an extra Ir atom in borophosphosilicate glass with three B and two P to 14 Si, charge +2, mean over cells' lowest sites | r2SCAN meta-GGA (remark: the glass is a bond-switching model) | q_Bader(Ir) 1.19 e | net magnetic moment (spin) 2 Bohr magnetons
Ti2AlN in P63/mmc, Ir_N defect | r2SCAN meta-GGA | Ir Bader charge -3.00 e | atomic magnetic moment of iridium 0 Bohr magnetons | relaxation volume ΔV_rel 24.9 Å3 | shortest Ir-Ti interatomic distance 2.24 Å | shortest Ir-Al interatomic distance 2.69 Å
amorphous Hf2Si2O5N2 with one added Ir atom, total cell charge +2, mean over cells of the lowest-energy site | r2SCAN meta-GGA (remark: a learned potential made the glass) | q_Bader(Ir) 0.70 e | net magnetic moment (spin) 1 Bohr magnetons
α-cristobalite SiO2(101) with 4.9 single silanols per nm², Ir atom (in a molecule with no bond to the surface; bonded to 9 C) of intact adsorbed (1,5-cyclooctadiene)(ethylcyclopentadienyl)iridium, coverage 0.61 per nm² | r2SCAN on r2SCAN+rVV10 geometries | Bader effective charge of iridium in the ground state 0.47 e | final-state partial charge on Ir from Bader analysis, including the charge of the core hole 0.38 e | core-hole-induced increase in the adsorbate's Bader electron count (overestimates CT) 0.06